TaNb<sub>3</sub>Mo<sub>3</sub>Al (R3, No. 146), +0.75% biaxial strain in the (11-20) plane
functional: MACE-MPA-0 (machine-learned potential)
energy relative to the unstrained cell: 1.416 meV/atom
mean in-plane stress, positive in tension: 1.754 GPa

NaLiTiTeO<sub>6</sub> (R3, No. 146)
functional: SevenNet-l3i5 (machine-learned potential)
volume: 12.5 Å³/atom

Ba<sub>2</sub>MnSe<sub>4</sub> (Fmmm, No. 69), -3% uniaxial strain along [100], other dimensions held
functional: PET-OMat-S (machine-learned potential)
remark: not the ground state
energy relative to the unstrained cell: 5.583 meV/atom
uniaxial stress, positive in tension: -2.170 GPa

Ba<sub>3</sub>Ge<sub>2</sub>Si<sub>2</sub> (Immm, No. 71)
functional: DFT (r2SCAN)
density of states within about 0.2 eV of the Fermi level: 0.503 states/eV per atom

SnPt<sub>2</sub>S<sub>3</sub>Se<sub>3</sub> (P3m1, No. 156), -0.8% biaxial strain in the (0001) plane
functional: EV93
hole mass (harmonic mean over directions): 0.717 m_e

Mn<sub>3</sub>Sn<sub>2</sub> (Pnma, No. 62), -1.5% biaxial strain in the (001) plane
functional: HSE12
remark: doubtful
energy relative to the unstrained cell: 4.035 meV/atom
mean in-plane stress, positive in tension: -2.010 GPa

Hf<sub>2</sub>Nb<sub>3</sub>Te<sub>4</sub> (Cm, No. 8), +2.4% shear strain between [001] and [010]
functional: DFT (r2SCAN)
density of states within about 0.2 eV of the Fermi level: 0.392 states/eV per atom
energy relative to the unstrained cell: 2.239 meV/atom
shear stress: 1.291 GPa

Mg<sub>6</sub>GeO<sub>8</sub> (Fm-3m, No. 225), +1.6% biaxial strain in the (001) plane
functional: DFT (PBEsol)
volume: 10.2 Å³/atom